1. Si-doped cubic BN (F-43m) with 6.25% of the N sites substituted (5.3×10²¹ cm⁻³), periodic array of neutral dopants, at the undoped r2SCAN lattice, site symmetry -43m, no spin-orbit coupling: LAK on r2SCAN geometries (remark: not checked against measurements; another form is close in energy, and other methods may prefer it; its carriers are neither clearly free nor bound; the valence band edge is ill-defined) computed center of gravity of the majority-spin in-gap impurity band relative to the valence-band maximum 1.32 eV, computed lower edge of the spin-up (majority) impurity band in the bandgap relative to E_V 0.91 eV, computed energy from the top of the valence band to the top of the majority-spin impurity band within the bandgap 1.89 eV, in-gap impurity band filling (majority spin) 100 %, Si character of the majority-spin in-gap impurity band 27 %, fraction of the majority-spin in-gap impurity band localized on the nearest neighbors of Si 32 %
2. MgZnO2, Pmc2₁ phase, with 6.25% of Mg replaced by Nb (1.3 × 10^21 cm^-3), ordered alloy, periodic array of neutral dopants, at the undoped r2SCAN lattice, no spin-orbit coupling: HSE06 on r2SCAN geometries (remark: not checked against measurements) computed center of gravity of the majority-spin in-gap impurity band relative to the valence-band maximum 3.34 eV, computed lower edge of the spin-up (majority) impurity band in the bandgap relative to E_V 3.32 eV, computed energy from the top of the valence band to the top of the majority-spin impurity band within the bandgap 3.35 eV, in-gap impurity band filling (majority spin) 100 %, Nb character of the majority-spin in-gap impurity band 80 %, fraction of the majority-spin in-gap impurity band localized on the nearest neighbors of Nb 14 %